DFT results

When Ra2OsO5(OH) (Cm, #8) is calculated with r²SCAN, the mean atomic volume is 16 Å3/atom. When Ba4GaNb3O12 (Im-3m) is calculated with r²SCAN, the interband part of Im ε(ω) at a photon energy of 3 eV is 0.41 and the interband part of Im ε(ω) at a photon energy of 5 eV is 5.6. We ran r²SCAN on Hf4Ni3Cu (Pmm2) and found that its ε_1 at 633 nm is 0.15 and its imaginary dielectric function ε_2(633 nm) is 17. We ran r²SCAN on Y2Mg3Cu (P63/mmc) and found that its interband part of Im ε(ω) at a photon energy of 0.5 eV is 121, its interband part of Im ε(ω) at a photon energy of 0.75 eV is 56, its interband part of Im ε(ω) at a photon energy of 1 eV is 42, its interband part of Im ε(ω) at a photon energy of 1.25 eV is 21, its interband part of Im ε(ω) at a photon energy of 1.5 eV is 15 and its interband part of Im ε(ω) at a photon energy of 2 eV is 9.0. When LaNi2Si2 (I4/mmm) is calculated with r²SCAN, the elastic constant C11 is 233 GPa, the elastic constant C12 is 69.9 GPa, the elastic constant C13 is 90.1 GPa, the elastic constant C33 is 161 GPa, the elastic constant C44 is 75.9 GPa and the elastic constant C66 is 52.7 GPa. When SrAgZn2F8 (I-4, #82) is calculated with r²SCAN, the hydrostatic pressure coefficient of the energy gap is -0.5 meV/GPa, the calculated bandgap volume deformation potential α_V is 0.04 eV, the calculated dE_g^dir/d ln V is 0.29 eV, the slope of ln(magnetic moment) vs. ln(volume) is 0.03 and the bulk modulus under hydrostatic loading is 67.1 GPa. When Ni2CoCl6 (C2/m, #12) is calculated with HSE, the calculated energy band gap is 4.2 eV. We ran r²SCAN on ScFeRh4Ga2 (P4/mmm) and found that its number of electrons in occupied 4s states per Ga atom is 1.2, its Ga 4s-band center vs. E_F (occupied states) is -7.57 eV, its number of electrons in occupied 4p states per Ga atom is 2.3 and its Ga 4p-band center vs. E_F (occupied states) is -3.98 eV. When Ca2ZrF8 (I-42m) is calculated with r²SCAN, the E(VB) − E(VB−1) is 0.00 eV. When ScPuO4 (R-3m, #166) is calculated with r²SCAN, the m* of holes parallel to the (001) plane is 2.8 mₑ and the hole effective mass along c is 1.8 mₑ. When Ba6ON2F3 (C2/m, #12) is calculated with r²SCAN, the N quadrupolar coupling constant C_Q (absolute value) is 0.207 MHz and the highest ν_NQR(N) is 0.156 MHz. We ran r²SCAN on Cs8Ga5H15 (Fd-3, #203) and found that its number of electrons in occupied 5p states per Cs atom is 6.0, its occupied Cs 5p band center relative to the valence band maximum is -8.56 eV, its number of electrons in occupied 4s states per Ga atom is 1.0, its occupied Ga 4s band center relative to the valence band maximum is -6.28 eV, its number of electrons in occupied 4p states per Ga atom is 2.3 and its occupied Ga 4p band center relative to the valence band maximum is -1.92 eV.